DFT results

* C in Fd-3m, substitutional cadmium (Cd_C), 0 charge state, spin-1, near-C_3v symmetry: PBEsol on HSE06 geometries total spin population on the C atoms 1.77 electrons, total spin population on the Cd atoms 0.23 electrons
* 4H-SiC, silicon-site rhodium (Rh_Si), polytype: 4H, charge: -1, electron spin: 1, site: hexagonal Si, symmetry: ~Cs: HSE06 hybrid DFT (remark: the ground state is unsure) total spin population on the C atoms 0.75 electrons, total spin population on the Rh atoms 0.92 electrons, total spin population on the Si atoms 0.32 electrons